Computed values

Formula; Symmetry; Method; Remark; Bulk modulus [GPa]
SrLa2CuAg5; Amm2; PET-OMAD-S (machine-learned potential); doubtful: it relaxed to a cell whose proportions differ from the given one's by over 8%; 52
CoCuO3; R-3; DFT-PBEsol; -; 222
YSc2InC; P4/mmm; vdW-DF2; -; 83
K2CdSnS4; C2; MACE-MPA-0 (machine-learned potential); -; 22
Ga5Al3Sb8; Cm; PET-MAD-S 1.6 (machine-learned potential); -; 50
GdRhSi; Pnma; SevenNet-l3i5 (machine-learned potential); -; 118
Sc2Pd4ZnIn; R-3m; PET-OMAD-S (machine-learned potential); -; 128
ordered CuAlS0.5Te1.5; C2; DFT-PBEsol; -; 64